DFT results

Al₃P₂Sb [Imm2] / PBEsol / volume: 23.0 Å³ per atom
HfTiWPd [P4mm] / SOGGA11 / theoretical band gap: 0.00 eV
NaKTeBr₆ [P312], [11-20] axis strained uniaxially by +1% / MGGAC / theoretical smallest direct gap: 3.130 eV
SnGe₂Te₆ [C2/c] / HSE12 / theoretical smallest direct gap: 1.544 eV